Simulation summary

[r2SCAN] H interstitial in amorphous InGaZnO4 (cooling rate 3 K/ps), O–(1 Ga, 3 Zn) sites, mean value (remark: a learned potential made the glass; not checked against measurements): ΔE vs the average O site for the +1 charge state = -0.04 eV